Calculated properties

| formula | space group | theory | result |
|---|---|---|---|
| TmNi₄Au | F4̄3m, cubic | r2SCAN | states at the Fermi level 0.85 per eV per atom |
| C18H18O | P21 | r2SCAN+rVV10 | nearest neighbours (C–H) 1.08 Å; nearest neighbours (C–O) 1.22 Å; nearest neighbours (C–C) 1.34 Å |
| K₂SrTh₂Mo₆O₂₄ | P1̄, triclinic | r2SCAN shifted to the HSE06 gap | refractive index at 589 nm (at 37° from c) 2.16; refractive index at 589 nm (at 53° from c) 2.19; refractive index at 589 nm (at 20° from a) 2.23 |
| NaTl₂MnCl₆ | I4/m, tetragonal | r2SCAN with spin–orbit coupling | magnetic anisotropy constant 0.27 MJ/m³; magnetic anisotropy energy 0.42 meV per magnetic atom; spin magnetisation 0.19 T |